Simulation summary

| formula | symmetry | system | theory | remark | result |
|---|---|---|---|---|---|
| amorphous In-Ga-Zn oxide (In:Ga:Zn = 4:1:1) | - | O atom (bonded to 2 In and 1 Ga at 1.90 to 2.19 Å), defect-free, quenched sample 2 | r2SCAN with semicore states | such values missed their lab check; a learned potential made the glass | quadrupole coupling C_Q of ¹⁷O 4.50 MHz |
| the gas-phase dissociative electron attachment e⁻ + HfCl3I → HfCl2I + Cl⁻ | - | - | PBE0-D3(BJ)//ωB97X-D3(BJ) | not checked against measurements | thermochemical threshold energy at 0 K 1.66 eV |
| the reactant complex of the gas-phase oxidative addition Ru(tmm)(CO)2 + SiH2Cl2 → RuH(SiHCl2)(tmm)(CO)2 | - | singlet; tmm: trimethylenemethane | ωB97X-D3(BJ) | - | Si-H distance (bond that the reaction breaks) 1.47 Å; Si-H Mayer bond order (bond that the reaction breaks) 0.95; Ru-Si distance (bond that the reaction forms) 3.34 Å; Ru-Si Mayer bond order (bond that the reaction forms) 0.05; Ru-H distance (bond that the reaction forms) 3.40 Å; Ru-H Mayer bond order (bond that the reaction forms) 0.00 |
| Si(100)-(2×1), with one Br on each dimer atom | - | one impact of a neutral 5 eV H atom, incident along the normal, aimed at a point 0.1 Å from the highest Si atom, on a line that passes 0.77 Å from Br 2.1 Å above the top and 0.10 Å from Si at the top, slab at 0 K, depths below the host's highest atom, negative above it | r2SCAN molecular dynamics | the total energy wasn't well conserved; one trajectory, not a mean | kinetic energy of the slab (at 13.3 fs) 0.16 eV; kinetic energy of the slab (at 15.5 fs) 0.18 eV; kinetic energy of the slab (at 16.2 fs) 0.22 eV; kinetic energy of the slab (at 41.7 fs) 0.40 eV; kinetic energy of the slab (at 74.4 fs) 0.82 eV; kinetic energy of the slab (at 108.9 fs) 1.01 eV |
| NH2OH + Si(OH)3(OSiF(OH)2) → SiF(OH)2(ONH2) + Si(OH)4 (in water) | - | 1 M undissociated species in pure water, implicit solvent only | ωB97M-V/SMD//B3LYP-D4 | checked against only a few measurements | Gibbs energy of reaction at 25 °C 17.3 kJ/mol; electronic energy of reaction 21.6 kJ/mol |
| first transition state in the aqueous cleavage of the Si-Si bond of SiH(GeH3)(SiH3)-SiH3 (a cluster model of SiGe) by HF2⁻ | - | 3 further explicit waters, etchant at 1 mol/L, associative path; at this point: Si-F forms | B3LYP-D4/C-PCM | - | Si-Si distance (bond to the leaving group) 2.338 Å; magnitude of the imaginary frequency 41 cm-1; Si-F distance (forming bond) 2.042 Å; angle between the forming bond and the bond to the leaving group 89 degrees |
| a free-standing (101) film of 8 cation layers cut from polar orthorhombic (Pca21) ZrO2 | - | polar axis c, 1×2 cell, with 1 × (O²⁻ added on the positive face and O²⁻ taken off on the negative face) per 74 Å² cell | r2SCAN+rVV10 | not checked against measurements | polar displacement in the film's middle as a share of the bulk's (along the bulk's direction) 114 %; polar displacement of the cations relative to the anions in the film's middle (in-plane magnitude) 0.234 Å; polar displacement of the cations relative to the anions in the film's middle (toward the positive face) 0.233 Å |
| reaction OH* → H* + O* on Al-terminated RuAl(100) precovered with 20.5 O per nm² | - | slab cell with a surface area of 1.07 nm² | r2SCAN+rVV10//rev-vdW-DF2 | not checked against measurements; the surface itself rearranges; the layer rearranges into a higher form than its reference, and a lower one may exist; an adsorbed state may be short-lived; the layer has a lower arrangement that the search missed; may include a further rebuilding of the surface | reaction energy (each species adsorbed separately) 0.64 eV |
| CCHCHCHO* + O* → CCHCHCO* + OH* on W(110) | - | - | rev-vdW-DF2 | - | C-H distance in the transition state (breaking bond) 1.52 Å; H-O distance in the transition state (forming bond) 1.26 Å; magnitude of the transition state's imaginary frequency (rigid slab) 1459 cm-1; net Bader charge on the adsorbate in the transition state -2.77 e; zero-point correction to the forward barrier -0.15 eV |
| ZrAl | Cmcm | vacancies created by randomly removing Al atoms, c = 6.2/100 per lattice site, or 12% relative to Al sites only, static ions, directional average | LDA + Kubo-Greenwood on PBEsol geometries | not checked against measurements; run without spin, though such a defect may be magnetic | residual resistivity 124 μΩ cm; residual resistivity per defect concentration 20 μΩ cm per % of sites |
| the gas-phase silylation Ni(CH2CHCH2)Cp + Si2H6 → Ni(SiH3)Cp + SiH3CH2CHCH2 | - | - | r2SCAN-D4//ωB97X-D3(BJ) | not checked against measurements; the saddle lies below the separated products | activation enthalpy at 298 K (from separated reactants, triplet path) 89.3 kJ/mol |
| Al in place of Hf paired with a vacancy of O at the 180° domain wall on (110) in polar orthorhombic (Pca21) HfO2 | - | with the tetragonal pattern reversed and the polar layers in register, charge +1, defect at (0, 0, 0) and (0.25, -0.25, 0.25) of the non-polar parent's cell, 3-fold O site, one defect per 73 Å² of wall, wall moving with oxygen crossing the cation plane | r2SCAN on r2SCAN+rVV10 geometries | not checked against measurements; depends on the cell's width | barrier for the same area of wall without the defect 0.283 eV |
| H-precovered 4H-SiC(0001) surface with bilayer steps, bare only where the reaction needs open sites | - | reaction SiHCl3(g) → SiHCl2* + Cl* (dissociative adsorption) at two neighbouring atoms of a step's edge (bare C and bare C), in-plane supercell area 2.62 nm² | r2SCAN+rVV10 | - | length of the new Si-C bond in the product 1.93 Å; length of the new Cl-C bond in the product 1.83 Å |
| HF2⁻-mediated Si–N bond scission in the SiCN model cluster Si(NH2)3-NHSi(CH3)3 in water | - | microsolvated by 3 extra waters, 1 mol/L etchant, associative route | ωB97M-V/SMD//B3LYP-D4 | this method missed its lab check; probably overstates the barrier, as another protonated group would leave first; ωB97M-V's Si-N barriers are far below those from measured etch rates | gas-phase electronic part of the Gibbs energy barrier at 25 °C 123.1 kJ/mol; continuum solvation part of the Gibbs energy barrier at 25 °C -61.3 kJ/mol; zero-point part of the Gibbs energy barrier at 25 °C -12.9 kJ/mol; thermal enthalpy part of the Gibbs energy barrier at 25 °C -1.3 kJ/mol; entropic (-TΔS) part of the Gibbs energy barrier at 25 °C 2.4 kJ/mol |
| Al at the Cu/TaN coincidence phase boundary, (111) plane of Cu against the Ta-terminated (0001) plane of WC-type TaN | - | area per solute 0.66 nm², supercell with 4:3 surface cells, rotation angle 30°, in-plane strains in TaN of -0.6% and -0.6% | DFT-r2SCAN | not checked against measurements; an idealized interface, with no sites tried inside the TaN; the host has moments that may be an artifact; the conductor would break within itself first | free-surface segregation energy from a substitutional site in bulk Cu (negative if bound) (solute on the Cu fracture surface) -0.17 eV |
| polar orthorhombic (Pca21) Hf0.5Zr0.5O2 with Gd on 6.25% of the cation sites and compensating vacancies on 1.56% of the O sites | - | (111) thin film under +3% biaxial strain, one quasirandom Hf15Zr15Gd2O63 supercell | r2SCAN+rVV10 | - | effective coordination number of Gd 6.5; mean bond length of Gd 2.320 Å; effective coordination number of Hf 6.5; mean bond length of Hf 2.141 Å; effective coordination number of Zr 6.3; mean bond length of Zr 2.146 Å |
| the intermediate in the aqueous oxidation of the Ge-H bond of Ge(GeH3)2F-H (a cluster model of germanium) by peracetic acid | - | 3 further explicit waters, etchant at 1 mol/L, multistep oxidation; at this point: adduct | B3LYP-D4/C-PCM | - | Ge-H distance (bond to the leaving group) 1.537 Å; Ge-O distance (new bond) 2.525 Å; angle between the new bond and the bond to the leaving group 82 degrees |
| gas-phase oxidative addition of SiH2Cl2 to Ir(CH2CHCH2)(CO)2 to form IrH(CH2CHCH2)(SiHCl2)(CO)2 | - | - | PBE0-D3(BJ)//ωB97X-D3(BJ) | the same calculation in ωB97M-V missed its lab check on transition metals' reaction enthalpies | reaction enthalpy at 298 K -100.4 kJ/mol |
| layered hexagonal (held flat) GaN with B on 4.17% of the cation sites | - | clamped to the wurtzite phase's (0001) plane at +2% biaxial strain, one quasi-random Ga46B2N48 cell | HSE06 on r2SCAN+rVV10 geometries | not checked against measurements | energy relative to the wurtzite film 457.8 meV per formula unit |
| CrB-type CaSi | Cmcm | - | PBEsol + Boltzmann transport | the same calculation in r2SCAN missed its lab check | phonon-limited resistivity at 295 K (along a) 36.1 μΩ cm; phonon-limited resistivity at 295 K (along b) 54.1 μΩ cm; phonon-limited resistivity at 295 K (along c) 20.2 μΩ cm; phonon-limited resistivity at 295 K (averaged over directions) 31.3 μΩ cm |
| Ge-substituted Pca2₁ Hf0.5Zr0.5O2, 6.25% of cation sites | - | (111) thin film under -2% biaxial strain, one quasirandom Hf15Zr15Ge2O64 supercell | r2SCAN+rVV10 | - | mean Born effective charge of Ge 4.43 e; mean Born effective charge of Hf 5.23 e; mean Born effective charge of Zr 5.32 e; mean Born effective charge of O -2.61 e |
| Ir(C2H5)Cl2_ads on iridium (111) | - | - | rev-vdW-DF2 | some starts fell apart, so it may be short-lived | net Bader charge on the adsorbate -0.30 e; work function change on adsorption (one adsorbate per 1.03 nm²) -0.72 eV; highest harmonic wavenumber of the adsorbate 3020 cm-1 |
| a-InGaZnO4 | - | In atom (bonded to 5 O; 3.23 Å from the defect) at an O vacancy (charge 0; the missing O was bonded to 3 In; nearest metals In at 1.7 Å, In at 1.8 Å, In at 2.1 Å, Zn at 3.1 Å and In at 3.2 Å) | DFT-r2SCAN | not checked against measurements; a learned potential made the glass; with the core hole its sign may differ | initial-state In 1s binding-energy shift (relative to its element's mean in the defect-free film) -0.19 eV; initial-state In 1s binding-energy shift (relative to the same atom without the defect) -0.02 eV |
| monoclinic Hf0.5Zr0.5O2, space group P21/c, doped with aluminum (6.25% of cation sites) and containing 1.56% compensating oxygen vacancies | - | coherent with the (111) plane of the polar phase at -2% biaxial strain, in its own most stable orientation, one SQS supercell (Hf15Zr15Al2O63) | HSE06 on r2SCAN+rVV10 geometries | not checked against measurements; the polar phase is strongly distorted; the monoclinic phase is strongly distorted | energy relative to the polar Pca21 film -11.1 meV per formula unit |